CdTe, Ti_Cd defect, N↑ − N↓ equivalent to 1 μB at q = +1 and 2 μB at q = 0 | HSE06 hybrid DFT | (+1/0) donor level above the valence band 0.73 eV | (+1/0) donor level below the conduction band 0.79 eV
hafnon (HfSiO4), Ni_i defect | HSE06 hybrid DFT (remark: a lower state may be missing; less sure for a partly filled d or f shell; the host's gap may be too narrow; this method missed its lab check) | (+2/+1) double donor level above the valence band 3.41 eV | (+2/+1) double donor level below the conduction band 3.83 eV | (+1/0) donor level above the valence band 5.12 eV | (+1/0) donor level below the conduction band 2.13 eV | (0/−2) transition level above the valence band 6.06 eV | (0/−2) transition level below the conduction band 1.18 eV
ferroelectric LiTaO3 (space group R3c), Se on O's site | G0W0@r2SCAN + r2SCAN relaxation energies (remark: the host's gap is unsure; not converged with the cell's size; not checked against measurements) | (+4/+2) transition level above the valence band 2.42 eV | (+2/0) transition level above the valence band 3.06 eV
beta-Si3N4 (space group P63/m), Tc on Si's site, net spin 0 μB at charge -3 and 1 μB at charge -4, in a metastable form at charge -4 | HISS (remark: one charge is never the lowest (negative U); an unsure charge correction; this method missed its lab check) | (−3/−4) transition level above the valence band 6.32 eV | (−3/−4) transition level below the conduction band 0.31 eV
cubic ordered ZnSe0.25S0.75 (space group P-43m, cubic), Zr_Zn defect, chemically ordered alloy | DD-RSH-CAM (remark: less sure for a partly filled d or f shell) | (+2/+1) double donor level above the valence band 1.93 eV | (+2/+1) double donor level below the conduction band 1.77 eV | (+1/0) donor level above the valence band 2.98 eV | (+1/0) donor level below the conduction band 0.72 eV
alpha-As2Te3 (space group C2/m), Pb on As's site, on the 4i site with 3 Te neighbours at a mean 2.67 Å | r2SCAN+rVV10 with HSE06 band edges (remark: not converged with the cell's size; spin-orbit coupling matters here, and is left out; a charge may not be stable; this method missed its lab check) | (+1/−1) transition level above the valence band 0.09 eV | (+1/−1) transition level below the conduction band 0.67 eV
ZrSiO4 (space group I41/amd), Ni on Si's site | HSE06 hybrid DFT (remark: less sure for a partly filled d or f shell; a charge may not be stable; the carriers may be the host's own; the host's gap may be too narrow; this method missed its lab check) | (−2/−3) triple acceptor level above the valence band 6.39 eV | (−2/−3) triple acceptor level below the conduction band 0.07 eV
Bi3SbTe6 (space group R-3m), interstitial P, an ordered alloy | r2SCAN+rVV10 with HSE06 band edges (remark: a lower state may be missing; spin-orbit coupling matters here, and is left out; this method missed its lab check) | (+3/+1) transition level above the valence band 0.34 eV | (+3/+1) transition level below the conduction band 0.35 eV | (+1/−1) transition level above the valence band 0.36 eV | (+1/−1) transition level below the conduction band 0.34 eV
ZnO, Ir_Zn defect, N↑ − N↓ equivalent to 0 μB at q = +3 and 1 μB at q = +2 | HISS (remark: this method missed its lab check) | (+3/+2) triple donor level above the valence band 1.01 eV | (+3/+2) triple donor level below the conduction band 2.45 eV
cubic ordered In0.25Al0.75P (space group P-43m, cubic), O_i defect, chemically ordered alloy | r2SCAN with HSE06 band edges (remark: a lower state may be missing; the host's gap may be too narrow) | (0/−2) transition level above the valence band 1.62 eV | (0/−2) transition level below the conduction band 0.78 eV
AlN, (Mg_Al–Ca_Al) defect complex, most favourable atomic arrangement for each defect charge | DD-r2SCAN (remark: the spin is unsure; its two charges lie on unlike sites or axes; not checked against measurements) | (+1/0) donor level above the valence band 0.90 eV | pressure coefficient of the (+1/0) charge transition level with respect to the valence band edge -1 meV/GPa | d(EC − ET)/dp, +1/0 level 44 meV/GPa
wurtzite BeO, Ir_Be defect | DD-RSH-CAM (remark: spin-orbit coupling matters here, and is left out; less sure for a partly filled d or f shell; the host's gap may be too wide) | (0/−1) acceptor level above the valence band 7.14 eV | (0/−1) acceptor level below the conduction band 4.52 eV | (−1/−2) double acceptor level above the valence band 8.08 eV | (−1/−2) double acceptor level below the conduction band 3.59 eV | (−2/−3) triple acceptor level above the valence band 9.12 eV | (−2/−3) triple acceptor level below the conduction band 2.54 eV